[DFT-HSE06] CrAsS4 in C2/m, started as C2 (remark: doubtful: it includes the strain energy of another functional's geometry): ΔE relative to C2/m (form 1) = -0.090 meV atom⁻¹